DFT results

compound & functional & remark & one-step activation enthalpy at 298 K relative to the separated reactants [kJ mol⁻¹] & one-step Gibbs free energy barrier at 298 K and 1 bar relative to the separated reactants [kJ mol⁻¹] & one-step Gibbs free energy barrier at 500 K and 1 bar relative to the separated reactants [kJ mol⁻¹] & one-step Gibbs free energy barrier at 700 K and 1 bar relative to the separated reactants [kJ mol⁻¹] \\
\hline
gas-phase reaction GaMe2Cl + NH3 → GaMeCl(NH2) + CH4 & ωB97M-V//PBE0-D3(BJ) & not checked against measurements; the barrier from the reactants' complex may be much higher & 83.9 & 128 & 158 & 186 \\